compound & symmetry & system & method & γ_surf [J m-2] \\
\hline
hexagonal Pd2Ge & - & (10-10) facet, outermost layer Pd, subsurface Ge, Pd and Pd2Ge & r2SCAN meta-GGA & 1.39 \\
AlCu & Pnma & (010) facet, outermost layer AlCu, subsurface AlCu & r2SCAN meta-GGA & 1.35 \\